First-principles data

HSE06-D3(BJ)//r2SCAN+rVV10 gives the etch step (*O)3SiF + H2O(g) → (*O)2SiF(OH) + *OH (H2O breaking the Si-O back bond) on α-quartz SiO2(10-10) with 7.6 vicinal silanols per nm² (1.31 nm² cell) (remark: r2SCAN+rVV10 missed its lab check on barriers) an E(TS) − E(adsorbed reactants) of 1.67 eV, a saddle-point energy relative to the separated-reactant asymptote of 0.90 eV and an activation energy of the reverse reaction of 1.12 eV.
HSE06-D3(BJ)//r2SCAN+rVV10 with a ωB97M-V cluster correction gives the reaction SnCl2(g) + H* → SnHCl2* (insertion in a surface bond) at a surface Ge atom on hydrogen-passivated germanium (001) surface with 2×1 periodicity (2.56 nm² cell) (remark: not checked against measurements; a lower path may exist) a surface reaction barrier from the adsorbed reactant, E_act of 1.60 eV, a ΔE_TS with reactants at infinite separation as reference of 0.79 eV, a reverse reaction barrier of 1.53 eV and a ΔE‡_overall, largest rise from any state to a subsequent one of 1.60 eV.